Task: estimate the r2SCAN+rVV10 result for the Pt(111)/w-Al₀.₆₇Sc₀.₃₃N(0001)/Pt(111) capacitor in short circuit (8 cation planes thick, ordered alloy with zigzag chains of the rarer cation, fcc Pt strained to fit the film, abrupt single-domain model, polarized from bottom to top, with one added N atom in the layer of cation plane 6 from the bottom, one per 55 Å², neutral cell, planes counted from the interface that the polarization points away from) (remark: not checked against measurements).
Answer: DOS at the Fermi level in cation layer 7 0.036 per eV per cation and DOS at the Fermi level in cation layer 8 0.017 per eV per cation